NbN (space group P-6m2), In migration by the vacancy mechanism, on N's site, paired with a vacancy of N | PBEsol on r²SCAN geometries (remark: not checked against measurements) | impurity–vacancy binding energy (positive if attractive): 0.67 eV
tungsten silicide (space group No. 139), cadmium diffusing by the vacancy mechanism, on the Si sublattice, in a pair with one Si vacancy | RPBE on r²SCAN geometries (remark: not checked against measurements; may not be converged with the cell's size) | impurity–vacancy binding energy (positive if attractive): 0.01 eV
RuAl (space group Pm-3m), V migration by the vacancy mechanism, starting from V on Ru's site and a vacancy of Ru, whose lowest pair has V moved to Al's site | RPBE on r²SCAN geometries (remark: not checked against measurements; the host rearranges differently round the pair and the lone vacancy) | impurity–vacancy binding energy (positive if attractive): 0.51 eV
TiSi2 (space group Cmcm), Al migration by the vacancy mechanism, on Si's site, paired with a vacancy of Si, axes a < c < b | PBEsol on r²SCAN geometries (remark: not checked against measurements) | impurity–vacancy binding energy (positive if attractive): -0.07 eV
Ti2N (space group P42/mnm), K migration by the vacancy mechanism, on Ti's site, paired with a vacancy of Ti | RPBE on r²SCAN geometries (remark: not checked against measurements; the host rearranges differently round the pair and the lone vacancy) | impurity–vacancy binding energy (positive if attractive): 1.38 eV
Al$_{3}$Ru$_{2}$ (space group No. 139), zirconium diffusing by the vacancy mechanism, on the Al sublattice, in a pair with one Al vacancy | PBEsol on r²SCAN geometries (remark: not checked against measurements; a lower, disordered structure isn't counted) | impurity–vacancy binding energy (positive if attractive): 0.03 eV
tantalum(III) nitride (space group No. 187), rhodium diffusing by the vacancy mechanism, on the Ta sublattice, in a pair with one Ta vacancy | RPBE on r²SCAN geometries (remark: not checked against measurements) | impurity–vacancy binding energy (positive if attractive): 0.89 eV
niobium diboride (space group No. 191), iridium diffusing by the vacancy mechanism, on the Nb sublattice, in a pair with one Nb vacancy | RPBE on r²SCAN geometries (remark: not checked against measurements) | impurity–vacancy binding energy (positive if attractive): 0.20 eV
tantalum heminitride (space group No. 162), bismuth diffusing by the vacancy mechanism, on the Ta sublattice, in a pair with one Ta vacancy | PBEsol on r²SCAN geometries (remark: not checked against measurements; the host rearranges differently round the pair and the lone vacancy) | impurity–vacancy binding energy (positive if attractive): 1.60 eV
AlIr (space group No. 221), antimony diffusing by the vacancy mechanism, on the Al sublattice, in a pair with one Al vacancy | r²SCAN (remark: not checked against measurements; the ideal crystal is unstable in this method; may not be converged with the cell's size) | impurity–vacancy binding energy (positive if attractive): 0.82 eV
titanium diboride (space group No. 191), yttrium diffusing by the vacancy mechanism, on the Ti sublattice, in a pair with one Ti vacancy | optB86b-vdW on r²SCAN geometries (remark: not checked against measurements; may not be converged with the cell's size) | impurity–vacancy binding energy (positive if attractive): -0.11 eV
dinickel silicide (space group No. 62), yttrium diffusing by the vacancy mechanism, substitutional on the Ni site, paired with a Ni vacancy, b < a < c setting | RPBE on r²SCAN geometries (remark: not checked against measurements; the host rearranges differently round the pair and the lone vacancy) | impurity–vacancy binding energy (positive if attractive): 0.49 eV